First-principles data

Gd3MnGaS7 [P63] was studied in r2SCAN and HSE06 (remark: signs depend on the cell's orientation), where its piezoelectric stress constant (e14) equals 0.01 C/m2, its piezoelectric stress constant (e15) equals 0.05 C/m2, its piezoelectric stress constant (e31) equals -0.02 C/m2 and its piezoelectric stress constant (e33) equals -1.26 C/m2.
Within r2SCAN + spin-orbit coupling, holes in arsenopyrite-type RuSbTe [P21/c] (remark: The undoped crystal's own electrons and holes change the coefficient by 10 μV/K or more up to 10¹⁸ per cm³ at 600 K and up to 10¹⁹ at 900 K, and the second set's often at heavier doping and lower temperature too. Those values hang on the gap, and on giving electrons and holes the same relaxation time. r2SCAN usually makes a gap too narrow. HSE06 gives these bands a gap of 1.05 eV) is found to have a Seebeck coefficient S at T = 300 K and doping concentration 1e+18 cm⁻³ of 546 μV K⁻¹, a Seebeck coefficient S at T = 300 K and doping concentration 1e+19 cm⁻³ of 349 μV K⁻¹, a Seebeck coefficient S at T = 300 K and doping concentration 1e+20 cm⁻³ of 162 μV K⁻¹ and a Seebeck coefficient S at T = 300 K and doping concentration 1e+21 cm⁻³ of 65 μV K⁻¹.